Calculated properties

a-InZnO (In:Zn = 1:3), Zn atom (bonded to 4 O at 1.91 to 2.07 Å), no defects, quench #5 by LAK on r²SCAN geometries (remark: such values missed their lab check; a learned potential made the glass; the sign means little, as η is near 1) → ⁶⁷Zn quadrupole coupling C_Q (eQV_zz/h) 13.2 MHz
amorphous In-Ga-Zn oxide (In:Ga:Zn = 4:1:1), Zn atom (bonded to 4 O; 2.54 Å from the defect) at an O vacancy with one H 3.6 Å away (charge -1; as H on metal; the missing O was bonded to 2 In, 1 Ga and 1 Zn; the metals nearest to the vacant site are Zn at 1.8 Å, In at 1.8 Å, Zn at 2.5 Å, In at 2.7 Å and In at 3.5 Å) by LAK on r²SCAN geometries (remark: such values missed their lab check; a learned potential made the glass; it may ionize in a larger cell; metals trap two of the electrons, and in HSE06 such forms are almost never as stable as charge +1) → ⁶⁷Zn quadrupole coupling C_Q (eQV_zz/h) 44.2 MHz
a-GaZnO (Ga:Zn = 1:2), Zn atom (bonded to 4 O at 1.86 to 2.04 Å), no defects, quench #6 by r²SCAN with semicore states (remark: such values missed their lab check; a learned potential made the glass) → ⁶⁷Zn quadrupole coupling C_Q (eQV_zz/h) -24.8 MHz
a-InZnO (In:Zn = 1:1), Zn atom (bonded to 3 O; to 4 O without the defect; 1.42 Å from the defect) at an O vacancy (charge 0; the missing O was bonded to 1 In and 2 Zn; nearest metals Zn at 1.4 Å, Zn at 1.7 Å, In at 1.9 Å, Zn at 3.4 Å and Zn at 3.5 Å) by DFT-r2SCAN (remark: such values missed their lab check; a learned potential made the glass; the sign means little, as η is near 1) → ⁶⁷Zn quadrupole coupling C_Q (eQV_zz/h) 15.1 MHz, ηQ 0.95
a-GaZnO (Ga:Zn = 1:5), Zn atom (bonded to 5 O; 2.64 Å from the defect) at interstitial H (charge +1; as a hydroxyl; nearest metals Zn at 2.4 Å, Zn at 2.5 Å, Zn at 2.5 Å, Zn at 2.6 Å and Zn at 2.8 Å) by DFT-r2SCAN (remark: such values missed their lab check; a learned potential made the glass; includes a lasting rearrangement of the glass) → ⁶⁷Zn quadrupole coupling C_Q (eQV_zz/h) 10.4 MHz, ηQ 0.28
amorphous InGaZnO_x (In/Ga/Zn molar ratio 10/1/1), Zn atom (bonded to 5 O at 2.00 to 2.07 Å), no defects, quench #5 by LAK on r²SCAN geometries (remark: such values missed their lab check; a learned potential made the glass) → ⁶⁷Zn quadrupole coupling C_Q (eQV_zz/h) 14.6 MHz
amorphous InGaZnO_x (In/Ga/Zn molar ratio 2/1/3), Zn atom (bonded to 4 O; 3.64 Å from the defect) at an O vacancy (charge 0; the missing O was bonded to 2 In and 2 Zn; nearest metals In at 1.3 Å, Zn at 2.1 Å, In at 2.4 Å, Zn at 3.1 Å and Zn at 3.1 Å) by DFT-r2SCAN (remark: such values missed their lab check; a learned potential made the glass; the sign means little, as η is near 1) → ⁶⁷Zn quadrupole coupling C_Q (eQV_zz/h) -15.0 MHz, ηQ 0.96
amorphous InGaZnO_x (In/Ga/Zn molar ratio 1/1/4), Zn atom (bonded to 4 O at 1.94 to 2.10 Å), no defects, quench #5 by r²SCAN with semicore states (remark: such values missed their lab check; a learned potential made the glass) → ⁶⁷Zn quadrupole coupling C_Q (eQV_zz/h) 31.3 MHz
a-InZnO (In:Zn = 1:5), Zn atom (bonded to 5 O; to 4 O without the defect; 3.72 Å from the defect) at an O vacancy holding one H (charge -1; as H on metal; the missing O was bonded to 2 In and 2 Zn; nearest metals Zn at 1.8 Å, In at 2.3 Å, In at 2.4 Å, Zn at 2.7 Å and Zn at 3.6 Å) by HSE06 on r²SCAN geometries (remark: such values missed their lab check; a learned potential made the glass; it may ionize in a larger cell; metals trap two of the electrons, and in HSE06 such forms are almost never as stable as charge +1) → ⁶⁷Zn quadrupole coupling C_Q (eQV_zz/h) 10.7 MHz
amorphous In-Zn oxide (In:Zn = 2:1), Zn atom (bonded to 4 O; 2.62 Å from the defect) at interstitial H (charge +1; as a hydroxyl; nearest metals In at 2.6 Å, Zn at 2.6 Å, In at 2.7 Å, In at 2.7 Å and In at 3.0 Å) by DFT-r2SCAN (remark: such values missed their lab check; a learned potential made the glass; includes a lasting rearrangement of the glass) → ⁶⁷Zn quadrupole coupling C_Q (eQV_zz/h) 40.4 MHz, ηQ 0.41
amorphous InGaZnO_x (In/Ga/Zn molar ratio 5/1/6), Zn atom (bonded to 3 O; to 4 O without the defect; 1.68 Å from the defect) at an O vacancy (charge 0; the missing O was bonded to 4 Zn; nearest metals Zn at 1.6 Å, Zn at 1.6 Å, Zn at 1.7 Å, Zn at 2.1 Å and Ga at 3.5 Å) by HSE06 on r²SCAN geometries (remark: such values missed their lab check; a learned potential made the glass) → ⁶⁷Zn quadrupole coupling C_Q (eQV_zz/h) 10.2 MHz
amorphous InGaZnO_x (In/Ga/Zn molar ratio 3/2/1), Zn atom (bonded to 5 O; 3.80 Å from the defect) at an O vacancy with one H 2.8 Å away (charge -1; as H on metal; the missing O was bonded to 4 In; the metals nearest to the vacant site are In at 1.7 Å, In at 2.0 Å, In at 2.2 Å, In at 2.4 Å and Ga at 3.4 Å) by DFT-r2SCAN (remark: such values missed their lab check; a learned potential made the glass; it may ionize in a larger cell; metals trap two of the electrons, and in HSE06 such forms are almost never as stable as charge +1) → ⁶⁷Zn quadrupole coupling C_Q (eQV_zz/h) 16.0 MHz, ηQ 0.62
a-GaZnO (Ga:Zn = 1:1), Zn atom (bonded to 4 O; 2.81 Å from the defect) at interstitial H (charge +1; as a hydroxyl; nearest metals Ga at 2.4 Å, Ga at 2.5 Å, Zn at 2.8 Å, Zn at 2.8 Å and Ga at 3.0 Å) by DFT-r2SCAN (remark: such values missed their lab check; a learned potential made the glass) → ⁶⁷Zn quadrupole coupling C_Q (eQV_zz/h) 17.9 MHz, ηQ 0.76
amorphous InGaZnO_x (In/Ga/Zn molar ratio 5/1/3), Zn atom (bonded to 4 O; 2.59 Å from the defect) at interstitial H (charge +1; as a hydroxyl; nearest metals Zn at 2.4 Å, Ga at 2.4 Å, In at 2.4 Å, In at 2.5 Å and Zn at 2.6 Å) by LAK on r²SCAN geometries (remark: such values missed their lab check; a learned potential made the glass) → ⁶⁷Zn quadrupole coupling C_Q (eQV_zz/h) -18.9 MHz
amorphous InGaZnO_x (In/Ga/Zn molar ratio 3/1/1), Zn atom (bonded to 4 O; to 3 O without the defect; 3.40 Å from the defect) at an O vacancy holding one H (charge +1; as H on metal; the missing O was bonded to 2 In and 2 Zn; nearest metals Zn at 1.5 Å, In at 2.2 Å, In at 2.3 Å, Zn at 2.3 Å and Zn at 3.4 Å) by DFT-r2SCAN (remark: such values missed their lab check; a learned potential made the glass) → ⁶⁷Zn quadrupole coupling C_Q (eQV_zz/h) 31.5 MHz, ηQ 0.75
amorphous InGaZnO_x (In/Ga/Zn molar ratio 1/4/1), Zn atom (bonded to 4 O; 3.61 Å from the defect) at interstitial H (charge +1; as a hydroxyl; nearest metals Ga at 2.3 Å, In at 2.8 Å, Ga at 3.0 Å, Zn at 3.1 Å and Ga at 3.2 Å) by LAK on r²SCAN geometries (remark: such values missed their lab check; a learned potential made the glass; includes a lasting rearrangement of the glass; the sign means little, as η is near 1) → ⁶⁷Zn quadrupole coupling C_Q (eQV_zz/h) -14.9 MHz